Simulation summary

Formula & Method & Remark & Energy barrier for the exchange mechanism with a surface atom [eV] \\
\hline
single W adatom on Ge-substituted Ta(110) (Ge in 1/4 of the top layer) & RPBE & not checked against measurements; a lower route may have been missed; a lower site may have been missed; the adatom is metastable, as it's lower once it enters or rearranges the surface; it may sink or react before it hops; the clean slab's structure differs between functionals; the added element's arrangement is assumed & 0.409 \\
a single W adatom on W(110) with Ag in a quarter of its top layer & RPBE & not checked against measurements; the added element's arrangement is assumed & 1.604 \\